Simulation summary

compound  symmetry  system  theory  distance from B to In (the 2 nearest In among the neighbors of B and of its starting site) [Å]  stretching force constant between B and In (the 2 nearest In among the neighbors of B and of its starting site) [eV/Å²]  distance from B to In (the 3rd nearest In among the neighbors of B and of its starting site) [Å]  stretching force constant between B and In (the 3rd nearest In among the neighbors of B and of its starting site) [eV/Å²]  distance from B to In (the 4th nearest In among the neighbors of B and of its starting site) [Å]  stretching force constant between B and In (the 4th nearest In among the neighbors of B and of its starting site) [eV/Å²]
bixbyite In2O3  Ia-3  B on O's site, charge +5, B relaxed off the site, like an interstitial beside a vacancy  DFT (r2SCAN)  2.71  4.8  2.74  4.5  4.86  0.2